1. AlSb, Cu-for-Al substitution, q = -2, no scattering by free electrons or holes: HSE06 (partly with r2SCAN force constants) + T-matrix and Boltzmann transport (remark: the same calculation in r2SCAN missed its lab check on dopants that give free carriers; the defect's scattering is probably a little low) κ_lat(300 K) at a defect concentration of 1×10¹⁷ cm⁻³ 68.5 W/m·K, lattice thermal conductivity at 300 K for a defect concentration of 1 × 10¹⁸ cm⁻³ 67.5 W/m·K, phonon contribution to the thermal conductivity at 300 K with 1 × 10¹⁹ defects per cm³ 59.9 W/m·K, 300 K lattice thermal conductivity at a defect density of 1E20 cm-3 35.9 W/m·K, lattice thermal conductivity at 300 K for a defect concentration of 1 × 10²¹ cm⁻³ 14.7 W/m·K
2. (110)/(114)[1-10] asymmetric tilt CSL boundary (Σ = 3) in B1-phase HfN: r2SCAN meta-GGA (remark: not checked against measurements) ideal work of cleavage of the bulk crystal on the GB planes 4.82 J m⁻²
3. bare Rh(111), N atom (bonded to 3 Rh of the surface) of adsorbed atomic N, coverage 1.01 per nm²: RPBE ΔSCF on r2SCAN+rVV10 geometries (remark: not checked against measurements) N 1s CLS relative to N coordinated to 3 H in an isolated NH3 molecule, with the pre-adsorption surface work function added -3.10 eV
4. CH2C(CH2)OH adsorbed on Ni(111): r2SCAN+rVV10//rev-vdW-DF2 (remark: the same calculation in rev-vdW-DF2 missed its lab check) formation energy (gas-phase references: CH4, H2O, H2) 2.75 eV
5. hydroxylated monoclinic ZrO2(-111) surface (4.5 bridging OH/nm²), Cl atom (bonded to Hf; one of 2 alike) of intact adsorbed HfCl4, adsorbate coverage of 0.75 per nm²: r2SCAN ΔSCF on r2SCAN+rVV10 geometries (remark: not checked against measurements; a bond of the surface opens) Cl 2p3/2 core-electron binding energy shift (ΔCEBE) relative to Cl bound to Hf in an isolated HfCl4 molecule -3.09 eV, initial-state contribution to the Cl 2p3/2 core-level shift relative to Cl bonded to Hf in gas-phase HfCl4 -2.05 eV, final-state contribution to the Cl 2p3/2 core-level shift relative to Cl bonded to Hf in gas-phase HfCl4 -1.04 eV
6. bare Ru(0001), MoO2Cl2 adsorbed on a full inhibitor layer of butanethiol (bound by BuSH → C4H9S* + ½ H2; 5.7 per nm²), 1.57 nm² cell, gas at 10 Pa: transition-state theory on optB88-vdW//r2SCAN+rVV10 (remark: not checked against measurements; it binds more strongly between the inhibitors; rates may be too high at low temperature; with estimated vibrations) lg θeq for molecular adsorption at 400 °C, with no reactions considered -7.7
7. an isolated pair of neutral Ne and Cu atoms, lowest electronic state found, classical scattering by the repulsive part of the potential, by centre-of-mass energy: scalar-relativistic PBE0 (remark: not checked against measurements) σm at 100 eV 2.57 Å², σm at 300 eV 1.47 Å², σm at 1000 eV 0.696 Å², σm at 3000 eV 0.322 Å²
8. gas-phase reaction BH2(tBu) → BH3 + Me2C=CH2: CCSD(T)//PBE0-D3(BJ) (remark: not checked against measurements) 298 K reaction enthalpy 109.8 kJ mol⁻¹
9. interstitial H in the +1 charge state bonded to O at a (10-10) 180° domain wall in wurtzite-phase ZnO, IDB* boundary (zigzag), defect carrying charge +1, sheet density of one defect per 101 Å²: LDA on r2SCAN+rVV10 geometries (remark: not checked against measurements; the defect partly reverses its neighbours; uncorrected for its images' field, which can attract the wall) energy of attraction between the defect and the domain wall (negative if they repel) 0.393 eV, absolute difference in defect energy between the two domains 0.000 eV
10. H_i in a-InGaZnO4 (quench rate 270 K/ps), charge: -1, geometry: hydroxyl, O–Ga: 1.90 Å, O–In: 2.30 Å, H to next O: 2.51 Å: r2SCAN meta-GGA (remark: a learned potential made the glass; this method's wavenumbers just missed their lab check) O-H stretching frequency in the harmonic approximation 3636 1/cm, d_O-H 0.971 angstrom, Bader charge of the hydrogen atom 0.57 e
11. amorphous Al2O3 with 7.2 OH per nm², inhibitor layer of iodoethane (bound by EtI + H* → C2H5* + HI), 1.11 nm² cell: optB88-vdW//r2SCAN+rVV10 (remark: r2SCAN+rVV10 missed its lab check on layers' densities and losses; one patch of a glass that a learned potential made; the slab has a lower form) ΔE per molecule added, θ = 0 → 0.9 nm⁻² 0.15 eV, ΔE per molecule added, θ = 0.9 → 1.8 nm⁻² 0.27 eV, ΔE per molecule added, θ = 1.8 → 2.7 nm⁻² 0.17 eV, ΔE per molecule added, θ = 2.7 → 3.6 nm⁻² 0.24 eV
12. a-HfO2 with an OH site density of 6.7 sites/nm², reaction O-H* + Ru(tmm)(CO)3 → O-Ru(CO)3(tmm·H)* (Ru(tmm)(CO)3 = tricarbonyl(trimethylenemethane)ruthenium) at a full inhibitor layer of aniline (bound by aniline + OH* → C6H6N* + H2O; 4.2 per nm²), less one molecule per cell,, 1.19 nm² surface unit cell: rev-vdW-DF2//r2SCAN+rVV10 (remark: not checked against measurements; one patch of a glass that a learned potential made) transition-state energy relative to the separated reactants 2.73 eV, activation energy from the adsorbed state 3.04 eV, ΔETS = ETS(with inhibitor) − ETS(without inhibitor), best site on each surface 2.20 eV, ΔE_rxn (separated reactants → adsorbed products) 1.50 eV
13. Fe adatom on a free-standing 1T-PtS2 monolayer containing a single top-layer S vacancy: r2SCAN+rVV10 (remark: not checked against measurements; assumes that the spin changes freely) top-to-bottom penetration barrier (Eb) from the as-landed adsorbed state 1.79 eV, through-layer migration barrier for an atom landing on the lower face, relative to its landing site 1.16 eV
14. bare (100) face of TiN, surface N atom (bonded to 5 Ti, and to Si of the adsorbate; 0.3 Å above the adsorbate-free surface's top heavy atom) beside the adsorbed product of the step SiMe3Cl → SiMe3* + Cl*, adsorbate coverage of 0.86 per nm²: r2SCAN on r2SCAN+rVV10 geometries (remark: the product may have lower forms) Bader atomic charge q(N) in the electronic ground state -2.09 e, Bader charge of N with the core hole (hole charge included) -1.67 e
15. the gas-phase dissociative electron attachment e⁻ + ZrMe → Zr⁻ + CH3: B2GP-PLYP-D3(BJ)//ωB97X-D3(BJ) (remark: not checked against measurements; a ground state's spin is unsure; spin-contaminated; an atom's spin-orbit lowering may be too small) 0 K thermochemical limit for the reaction 2.30 eV
16. N_O in amorphous In-Ga-Zn-O (In:Ga:Zn = 2:3:1), O site, originally CN = 3 with r(O–Ga) = 1.83, 1.87 Å and r(O–In) = 2.16 Å: HSE06 (relaxed in HSE06) (remark: a learned potential made the glass; not checked against measurements, and a related check on crystals missed; one site in one model) transition level ε(0/+1) measured down from the CBM 1.06 eV, transition level ε(-1/0) measured down from the CBM 1.27 eV, transition level ε(-1/+1) measured from the VBM 1.41 eV, transition level ε(0/+1) measured from the VBM 1.52 eV, transition level ε(-1/0) measured from the VBM 1.30 eV
17. Mo-site Cl at the symmetric tilt grain boundary with (112) boundary plane and [1-10] tilt axis in C11b MoSi2, 0.82 nm² per solute atom: r2SCAN meta-GGA (remark: not checked against measurements; the solute relaxes over 1 Å off that site) energy change on moving the solute from a substitutional site in bulk MoSi2 to the most stable segregation site -2.13 eV
18. amorphous Ga2O3, O atom (neighbours Ga at 1.92 Å (which has 5 O), Ga at 1.94 Å (6 O), Ga at 1.96 Å (5 O); 3.09 Å from the defect) at an O vacancy holding one H (charge +1; as H on metal; the missing O was bonded to 3 Ga; nearest metals Ga at 1.7 Å, Ga at 1.8 Å, Ga at 2.4 Å, Ga at 3.0 Å and Ga at 3.1 Å): r2SCAN meta-GGA (remark: not checked against measurements; a learned potential made the glass; includes a lasting rearrangement of the glass; without the cell's charged background, about 0.2 eV higher per unit of positive charge; with the core hole its sign may differ) initial-state ΔBE(O 1s) vs. the O mean in the defect-free film -0.89 eV, change in the atom's initial-state O 1s binding energy on introducing the defect -1.02 eV
19. P occupying an interfacial Si site in the coincidence-matched Si-terminated CoSi2(111)/Ti(0001) heterostructure, substituting on the most compressed Si site, one solute atom per 0.86 nm², matched at 7:12 surface cells, rotated by 10.9°, Ti strained by -2.2% and -2.2%: r2SCAN meta-GGA (remark: not checked against measurements; an idealized interface, with no sites tried inside the Ti; the partner has distorted; the host has moments that may be an artifact; the interface was relaxed in a higher electronic state) E_seg relative to a substitutional site in bulk CoSi2 (negative if bound) -0.22 eV
20. CuAl2 (I4/mcm, no. 140), P interstitial defect, minimum-energy position, CN = 4 (P–Al), via dissociation of PH3 into dissolved P and free H2: r2SCAN meta-GGA (remark: not checked against measurements) solution energy without ZPE correction 1.09 eV, solution energy E_sol including zero-point energy 0.91 eV
21. reaction cyclo[C(CHCH3)CHCHCHCH]* → cyclo[C(CH)CHCHCHCH]* + CH3* on Ni-terminated δ-Ni2Si(100) (axes b < a < c): optB88-vdW//rev-vdW-DF2 (remark: not checked against measurements) energy of reaction with all species adsorbed separately 0.76 eV
22. amorphous In-Zn-O with In:Zn = 1:2, Zn atom (bonded to 4 O; 2.64 Å from the defect) at interstitial H (charge -1; as a hydroxyl; nearest metals Zn at 2.5 Å, Zn at 2.5 Å, In at 2.5 Å, Zn at 2.6 Å and Zn at 2.8 Å): HSE06 on r2SCAN geometries (remark: such values missed their lab check; a learned potential made the glass; metals trap two of the electrons, and in HSE06 such forms are almost never as stable as charge +1) ⁶⁷Zn quadrupole coupling constant (C_Q) 26.0 MHz
23. SiO2 on Si(001) under 1.5% biaxial tension, O atom (bonded to 2 Si at 1.61 to 1.64 Å with an angle of 165°; 1.6 Å from the defect's centre; 0.3 Å into the amorphous SiO2 from the interface) at a Si dangling bond (backed by two Si and one O) (charge 0; spin moment 1 μB; 0.8 Å into the Si from the interface) in a stack: HSE06 ΔSCF (remark: atoms' shifts narrowly missed their lab check; one small model of the interface; the mean of any spin-split line) O 1s binding energy shift with respect to the same atom without the defect -0.05 eV
24. β-Si3N4, Re-for-Si substitution, total magnetic moment 1 μB for q = -2 and 0 μB for q = -3: HISS (remark: one charge is never the lowest (negative U); such values missed their lab check) luminescence band width at 0 K for capture of an electron by the defect with charge -2 0.47 eV, FWHM at 0 K of the luminescence from hole capture by a centre of charge -3 0.51 eV